BaAuAl$_{2}$Ge (I4mm) by PBE => theoretical energy gap 0.00 eV
PrScO$_{3}$ (Cmcm), permittivity: PBEsol by an optimally tuned hybrid with PBEsol's permittivity (remark: 4f levels left out) => theoretical energy gap 3.86 eV [experiment: PrScO3 (Pnma): band gap = 4.74 eV]
LaCdSn (P6$_{3}$/mmc) by r2SCAN => theoretical energy gap 0.00 eV
CrMoO$_{4}$ (C2/m) by r2SCAN => theoretical energy gap 0.84 eV